When gaseous AlCl2(dmp)⁺ (doublet, cation of: dichloro(3-dimethylaminopropyl)aluminium) is calculated with ωB97X-D3(BJ), the Hirshfeld atomic charge of Al is 0.50 e, the Hirshfeld atomic charge of each Cl is -0.14 e, the Hirshfeld charge on the 3-dimethylaminopropyl ligand is 0.78 e, the Hirshfeld atomic spin population of aluminum is 0.12, the Hirshfeld N_α − N_β for each Cl atom is 0.03 and the Hirshfeld spin population on the 3-dimethylaminopropyl ligand is 0.80.
When gaseous AlH(NEt2)⁻ (singlet, anion of: (diethylamido)hydridoaluminium) is calculated with ωB97X-D3(BJ), the Hirshfeld atomic charge of Al is -0.26 e, the net Hirshfeld charge on the single-atom hydrogen ligand of the central aluminum is -0.26 e and the stockholder (Hirshfeld) charge of the diethylamido ligand is -0.48 e.